Calculated properties

Formula  Symmetry  System  Functional  Remark  ⁹¹Zr dipolar hyperfine term T (A∥ = a_iso + 2T) [MHz]
m-ZrO2  -  La_Zr, charge +2, spin 3/2, about C1 symmetry, nucleus: Zr with 7 O at 2.03 to 2.33 Å, 9.43 Å from the atom with the most spin  r2SCAN on HSE06 geometries  a lower, rearranged state exists; the isotropic part lacks core polarization; in a test radical the isotropic part was over 25% off the all-electron value  -1.48
HfZrO4  Pc  Al on Hf's site next to Ta on Hf's site, polar orthorhombic phase, Hf and Zr in alternate (001) planes, charge -1, spin 1/2, about C1 symmetry, nucleus: Zr with 7 O at 2.02 to 2.31 Å, 3.43 Å from the atom with the most spin  HSE  hardly checked against measurements for such a metal; the isotropic part lacks core polarization  -0.49